G0W0@r²SCAN (with r²SCAN's spin-orbit coupling added) gives CdZn$_4$Cl$_{10}$ (C2/m, no. 12) a smallest direct bandgap in single-shot GW (G₀W₀) with spin–orbit effects of 6.09 eV and a theoretical minimum direct gap minus fundamental gap from G0W0 with spin-orbit coupling of 0.00 eV.